Simulation summary

Task: estimate the r²SCAN+rVV10 result for one NH3 molecule in densified amorphous SiO2 (at one cell's lowest site, centred 2.12 Å from the nearest atom of the undisturbed glass, closest contact N to Si 1.92 Å, at rest) (remark: the glass is a bond-switching model).
Answer: harmonic wavenumber of the guest with the glass held still (7th highest mode) 840 cm-1, harmonic wavenumber of the guest with the glass held still (8th highest mode) 800 cm-1, harmonic wavenumber of the guest with the glass held still (9th highest mode) 510 cm-1, harmonic wavenumber of the guest with the glass held still (10th highest mode) 320 cm-1, harmonic wavenumber of the guest with the glass held still (11th highest mode) 250 cm-1 and harmonic wavenumber of the guest with the glass held still (12th highest mode) 200 cm-1